Simulation summary

Q: What does r2SCAN + spin-orbit coupling give for conduction-band electrons in triclinic Ba₃Te₄O₁₁ in #2?
A: The maximum S²σ/τ at 900 K is 5.1 ×10¹⁰ W/(m K² s).

Q: What does r2SCAN+rVV10 with HSE06 band edges give for the cubic InSb(110)/tetragonal Bi₂OS₂(001) interface?
A: The VBO (film − the substrate) is 0.72 eV and the CBO (film − the substrate) is 0.12 eV.